Calculated properties

r2SCAN+rVV10 run on PtNi5 (P4/mmm), (110) surface, 5.5 Å film finished: density of states within about 0.2 eV of the Fermi energy = 1.358 states/eV per atom, spin polarization near the Fermi level = -71.62 %, largest local spin magnetic moment μ_spin = 0.957 μB